First-principles data

Q: What does r2SCAN give for Sn substituting for Bi in BiRuO3 [R3c] (1 in 6) (remark: doubtful)?
A: The density of states N(E) averaged over approximately E$_F$ ± 0.4 eV is 0.522 states/eV per atom.

Q: What does PBE give for Sb substituting for Mo in NbMoN2 [Pmm2] (12.5% Sb)?
A: The density of states N(E) averaged over approximately E$_F$ ± 0.4 eV is 0.356 states/eV per atom.